{"compound": "MnP-type iridium monosilicide", "method": "r²SCAN", "R at 589 nm [%]": 35.84, "RI at 589 nm": 3.651, "extinction coefficient k at 589 nm": 1.062, "RI at 193 nm": 2.721, "extinction coefficient k at 193 nm": 2.117}
{"compound": "hexagonal RuB (ruthenium monoboride)", "space_group": "P-6m2, hexagonal", "system": "at 3 GPa", "method": "GGA-PBEsol", "R at 589 nm [%]": 44.55, "RI at 589 nm": 3.606, "extinction coefficient k at 589 nm": 2.190, "RI at 193 nm": 2.351, "extinction coefficient k at 193 nm": 2.049}
{"compound": "trigonal H₂Ca₂O₃", "space_group": "P-3m1, trigonal", "method": "HSE06+BSE", "R at 589 nm [%]": 8.768, "RI at 589 nm": 1.841}
{"compound": "orthorhombic TiSe (titanium(II) selenide)", "space_group": "Pnma, orthorhombic", "method": "LAK", "R at 589 nm [%]": 47.20, "RI at 589 nm": 2.931, "extinction coefficient k at 589 nm": 2.599, "RI at 193 nm": 2.169, "extinction coefficient k at 193 nm": 2.080}
{"compound": "trigonal TlScSe₂O₈", "space_group": "P-3m1, trigonal", "method": "HSE06+BSE", "R at 589 nm [%]": 10.46, "RI at 589 nm": 1.956}
{"compound": "cubic Pt₃NiSi₈", "space_group": "Pm-3m, cubic", "system": "-1.2% biaxial strain in the (110) plane", "method": "GGA-PBEsol", "R at 589 nm [%]": 44.43, "extinction coefficient k at 193 nm": 2.279}
{"compound": "hexagonal Hf₄N₂AsS", "space_group": "P-6m2, hexagonal", "method": "MS-PBEl", "R at 589 nm [%]": 55.99, "RI at 589 nm": 3.293, "extinction coefficient k at 589 nm": 3.392, "RI at 193 nm": 2.006, "extinction coefficient k at 193 nm": 1.579}
{"compound": "Sr2Ir2GeSi", "space_group": "P4mm", "method": "GGA-PBEsol", "R at 589 nm [%]": 42.55, "RI at 589 nm": 2.531, "extinction coefficient k at 589 nm": 2.270, "RI at 193 nm": 1.449, "extinction coefficient k at 193 nm": 1.673}
{"compound": "Hf3Mn2Ag", "space_group": "P4/mmm", "system": "at 10 GPa", "method": "r²SCAN", "R at 589 nm [%]": 49.66, "RI at 589 nm": 3.724, "extinction coefficient k at 589 nm": 2.697, "RI at 193 nm": 1.763, "extinction coefficient k at 193 nm": 2.426}
{"compound": "monoclinic RhSeSO₈", "space_group": "Cm, monoclinic", "method": "rev-vdW-DF2", "R at 589 nm [%]": 15.16, "RI at 589 nm": 2.246, "extinction coefficient k at 589 nm": 0.231, "RI at 193 nm": 1.455, "extinction coefficient k at 193 nm": 0.722}
{"compound": "tetragonal Co₂USi₂", "space_group": "P4/nmm, tetragonal", "method": "GGA-PBEsol", "R at 589 nm [%]": 59.12, "RI at 589 nm": 2.840, "extinction coefficient k at 589 nm": 3.611, "RI at 193 nm": 2.295, "extinction coefficient k at 193 nm": 1.947, "wavenumber of the lowest-lying optical phonon at the Brillouin zone centre (negative if imaginary) [cm-1]": 60.27}
{"compound": "orthorhombic IrCrTe", "space_group": "Cmcm, orthorhombic", "system": "at 6 GPa", "method": "r2SCAN+D3(BJ)", "R at 589 nm [%]": 56.36, "RI at 589 nm": 5.047, "extinction coefficient k at 589 nm": 3.114, "RI at 193 nm": 1.496, "extinction coefficient k at 193 nm": 1.990}